First-principles data

PBEsol+SOC gives a (010) slab of PrLiO2 (space group #14) (6.0 Å slab) a largest single-site spin moment (m_max) of 1.809 Bohr magnetons and a highest atom-resolved orbital moment m_L in absolute value of 1.367 Bohr magnetons.

LDA gives ScGeBiTe4 (space group #160) a directional harmonic mean hole mass ⟨1/m_h*⟩⁻¹ of 0.405 m_e.